{"compound": "HfWO4", "space_group": "Cmmm", "system": "(010) surface, 10.4 Å film", "method": "PET-OMAD-S (machine-learned potential)", "surface energy γ [J m⁻²]": 1.12}
{"compound": "ordered W0.5Mo0.5", "space_group": "Cmmm", "system": "(100)-oriented surface, 6.3 Å thin film", "method": "SevenNet-l3i5 (machine-learned potential)", "surface energy γ [J m⁻²]": 4.22}
{"compound": "zinc blende gallium nitride", "space_group": "F-43m", "system": "(110)-oriented surface, 7.9 Å thin film", "method": "DFT (PBEsol)", "surface energy γ [J m⁻²]": 1.96}
{"compound": "Ti2LaKO6", "space_group": "I-42m", "system": "(100)-oriented surface, 5.5 Å thin film", "method": "DFT (PBE)", "surface energy γ [J m⁻²]": 0.63}
{"compound": "VTa5C6", "space_group": "C2/m", "system": "(100)-oriented surface, 6.6 Å thin film", "method": "r2SCAN meta-GGA", "remark": "doubtful: it includes the strain energy of another functional's geometry", "surface energy γ [J m⁻²]": 1.39}
{"compound": "NbPt2", "space_group": "Immm", "system": "(010) surface, 9.9 Å film", "method": "DFT (PBE)", "surface energy γ [J m⁻²]": 2.66}
{"compound": "WC-type tantalum nitride", "system": "(11-20)-oriented surface, 7.3 Å thin film", "method": "PET-OMat-S (machine-learned potential)", "surface energy γ [J m⁻²]": 2.61}
{"compound": "titanium monoselenide", "space_group": "Pnma", "system": "(100)-oriented surface, 6.4 Å thin film", "method": "DFT (PBEsol)", "surface energy γ [J m⁻²]": 1.37}
{"compound": "wurtzite ZnS", "space_group": "P63mc", "system": "(10-10) surface, 6.6 Å film", "method": "DFT (PBEsol)", "surface energy γ [J m⁻²]": 0.46}
{"compound": "GaScY2N4", "space_group": "R3m", "system": "(11-20)-oriented surface, 6.6 Å thin film", "method": "PET-MAD-S 1.6 (machine-learned potential)", "surface energy γ [J m⁻²]": 1.87}
{"compound": "Nb2TaC3", "space_group": "Immm", "system": "(001)-oriented surface, 19.0 Å thin film", "method": "SevenNet-0 (machine-learned potential)", "surface energy γ [J m⁻²]": 2.75}
{"compound": "ordered Zr0.5Ti0.5O2", "space_group": "Pmn2_1", "system": "(100)-oriented surface, 5.8 Å thin film", "method": "rigid-ion Morse (force field)", "surface energy γ [J m⁻²]": 0.63}
{"compound": "β-SrSi2", "space_group": "I41/amd", "system": "(110) surface, 4.7 Å film", "method": "r2SCAN meta-GGA", "surface energy γ [J m⁻²]": 0.66}
{"compound": "iron trigallide", "space_group": "P4_2/mnm", "system": "(001)-oriented surface, 6.6 Å thin film", "method": "r2SCAN meta-GGA", "remark": "doubtful: it includes the strain energy of another functional's geometry", "surface energy γ [J m⁻²]": 1.93}
{"compound": "CuInTe2", "space_group": "I-42d", "system": "(110) surface, 4.3 Å film", "method": "DFT (PBE)", "remark": "doubtful: it includes the strain energy of another functional's geometry", "surface energy γ [J m⁻²]": 0.22}
{"compound": "niobium carbide", "space_group": "P6_3/mmc", "system": "(11-20)-oriented surface, 4.7 Å thin film", "method": "DFT (PBE)", "remark": "doubtful: it includes the strain energy of another functional's geometry", "surface energy γ [J m⁻²]": 3.11, "expt.": "NbC (Fm-3m): mean surface energy = 2.35 J/m²"}
{"compound": "CeB6", "space_group": "Pm-3m", "system": "(111) surface, 7.1 Å film", "method": "DFT-LDA", "remark": "doubtful: it includes the strain energy of another functional's geometry", "surface energy γ [J m⁻²]": 1.90}
{"compound": "WTiC", "space_group": "P3m1", "system": "(11-20)-oriented surface, 7.5 Å thin film", "method": "DFT-LDA", "remark": "doubtful: it includes the strain energy of another functional's geometry", "surface energy γ [J m⁻²]": 3.87}
{"compound": "Co2RhAl", "space_group": "Pmmm", "system": "(110)-oriented surface, 4.2 Å thin film", "method": "PET-OMat-S (machine-learned potential)", "surface energy γ [J m⁻²]": 1.55}
{"compound": "Al2Li3", "space_group": "R-3m", "system": "(0001)-oriented surface, 14.0 Å thin film", "method": "optB88-vdW", "remark": "doubtful: it includes the strain energy of another functional's geometry", "surface energy γ [J m⁻²]": 1.91}
{"compound": "RuMnO4", "space_group": "Cmmm", "system": "(010) surface, 6.4 Å film", "method": "MACE-MPA-0 (machine-learned potential)", "surface energy γ [J m⁻²]": 0.32}
{"compound": "Zr2CN", "space_group": "R-3m", "system": "(11-20) surface, 8.2 Å film", "method": "DFT (PBEsol)", "surface energy γ [J m⁻²]": 3.17}
{"compound": "Mg2SnSiN4", "space_group": "I-4", "system": "(100) surface, 11.8 Å film", "method": "DFT (PBE)", "surface energy γ [J m⁻²]": 2.77}
{"compound": "AlGa2PAs2", "space_group": "Cm", "system": "(010)-oriented surface, 5.9 Å thin film", "method": "DFT (PBEsol)", "surface energy γ [J m⁻²]": 0.83}
{"compound": "MnV2", "space_group": "P-3m1", "system": "(0001)-oriented surface, 7.8 Å thin film", "method": "DFT-LDA", "remark": "doubtful: it includes the strain energy of another functional's geometry", "surface energy γ [J m⁻²]": 3.24}
{"compound": "GaAlAsSb", "space_group": "P3m1", "system": "(11-20) surface, 4.1 Å film", "method": "DFT-LDA", "surface energy γ [J m⁻²]": 0.60}
{"compound": "β-gallium oxide", "system": "(100)-oriented surface, 17.9 Å thin film", "method": "vdW-DF2", "remark": "doubtful: it includes the strain energy of another functional's geometry", "surface energy γ [J m⁻²]": 0.48}
{"compound": "ordered Cd0.8Hg0.2S", "space_group": "R3m", "system": "(11-20)-oriented surface, 8.3 Å thin film", "method": "Stillinger-Weber (force field)", "surface energy γ [J m⁻²]": 0.87}
{"compound": "nickel monosilicide", "space_group": "Pmmn", "system": "(100)-oriented surface, 9.0 Å thin film", "method": "MACE-MPA-0 (machine-learned potential)", "remark": "doubtful", "surface energy γ [J m⁻²]": 1.66}
{"compound": "SnZrO4", "space_group": "I4_1/amd", "system": "(001)-oriented surface, 6.9 Å thin film", "method": "LAK", "remark": "doubtful: it includes the strain energy of another functional's geometry", "surface energy γ [J m⁻²]": 2.32}
{"compound": "CuAlH4", "space_group": "Cmmm", "system": "(100) surface, 11.8 Å film", "method": "PBE+D3(BJ)", "remark": "doubtful: it includes the strain energy of another functional's geometry", "surface energy γ [J m⁻²]": 1.20}
{"compound": "WTa2Si6", "space_group": "C222", "system": "(001)-oriented surface, 19.7 Å thin film", "method": "DFT (PBE)", "surface energy γ [J m⁻²]": 2.18}